First-principles data

third transition state in the aqueous oxidation of the Si-H bond of SiH(NH2)2-H (a cluster model of hydrogen-rich nitride or polysilazane) by H2O2, 3 further explicit waters, etchant at 1 mol/L, multistep oxidation; at this point: Si-O forms and H transfer; ωB97M-V/SMD//B3LYP-D4; Si-H Wiberg bond order (bond to the leaving group) 0.83; intrinsic atomic orbital charge on the central Si 1.26 e; intrinsic atomic orbital charge on the leaving H -0.24 e; Si-O Wiberg bond order (forming bond) 0.08
third transition state in the aqueous cleavage of the Si-H bond of Si(OSiH3)(SiH3)2-H (a cluster model of silicon's native oxide) by HF with H3O⁺, 3 further explicit waters, etchant at 1 mol/L, its parts already together, associative path; at this point: Si-H breaks and H transfer; ωB97M-V/SMD//B3LYP-D4; Si-H Wiberg bond order (bond to the leaving group) 0.39; intrinsic atomic orbital charge on the central Si 0.95 e; intrinsic atomic orbital charge on the leaving H -0.29 e